compound; space group; system; theory; remark; result
Ir3 Ni1(110) surface; P4/mmm; slab thickness = 3.8 Å; HSE06; -; calculated band-gap energy 0.0 eV
PbCd2STe2; P3m1; Zn substituting for Cd (next to 4 Te), 1 in 8; PBEsol; -; substitution energy 0.1 eV
Mo1 Ta1 V8; C2/m; -; HSE06; -; heat of formation 0.0 eV/atom
MnPt2O6; P-31m; -; PBEsol+DMFT; -; "maximum PM-phase persistent d-shell moment 3.010 μB; maximum instantaneous local moment of a d shell 3.189 μB"
Ir2AuZn4; Cmmm; Ga substituting for Zn (11-fold site), 1 in 16; PET-OMat-S (machine-learned potential); -; substitution energy -0.4 eV
Al1 Ca1 Si1; I41md; point defect Ge_Si, sublattice concentration 1/10; r2SCAN+SOC; -; electronic density of states near the Fermi level (within about 0.4 eV) 0.334 states/eV per atom
Rh1 Ti2; I4/mmm; point defect Ru_Rh, sublattice concentration 1/9; HSE06; doubtful; substitution energy 0.3 eV
C2 Ti1 V2(11-20) surface; R-3m; slab thickness = 10.3 Å; PBEsol; -; work function φ 3.6 eV
double perovskite Sr2AlNbO6; -; point defect Mo_Al, sublattice concentration 1/4; r2SCAN; doubtful; highest spin moment of any atom 1.514 μB
Cr3Si-type Mo3Si; -; point defect Bi_Mo, sublattice concentration 1/24; r2SCAN; -; electronic density of states near the Fermi level (within about 0.4 eV) 0.501 states/eV per atom
Ca1 Ga1 Pd6 Sr1; Cm; -; PET-OMAD-S (machine-learned potential); -; cell volume per atom 18 Å³ per atom
Hf1 Pd3 Se1 Te7; P3m1; point defect Pb_Pd (site 3 of 3), sublattice concentration 1/9; r2SCAN; -; electronic density of states near the Fermi level (within about 0.4 eV) 0.376 states/eV per atom
Se4 Sn1 Zr1; C2/m; -; WC; doubtful: it includes the strain energy of another functional's geometry; heat of formation -0.8 eV/atom
antiperovskite K3OI; -; point defect Br_I, sublattice concentration 1/7; HSE06; -; "calculated widest band gap in the vicinity of the Fermi level 2.360 eV; calculated occupied-unoccupied gap 2.360 eV"
Au3 Ga2 Pd3 Sr2; C2/m; -; r2SCAN; -; heat of formation -0.7 eV/atom
Al3 Cu3 Ni2(10-10) surface; P-62m; slab thickness = 5.6 Å; PBEsol; -; work function φ 4.6 eV